Fe3NiO [Pm-3m], on the lattice of Fe3NiN
functional: r2SCAN
electronic density of states at the Fermi level N(E_F): 0.748 states/eV per atom
spin polarisation of the electronic states near the Fermi level: -84.44 %
max. atomic spin moment m_s: 2.543 μB